With PBE, we obtain for 1T-CrTe2 a near-Fermi-level density of states (DOS, window half-width ≈ 0.2 eV) of 0.525 states/eV per atom, a mean Fermi velocity ⟨vF⟩ of 5.074 10⁵ m/s, a spin polarization around the Fermi energy of 43.82 % and a highest spin magnetic moment among all atomic sites of 2.784 μ_B.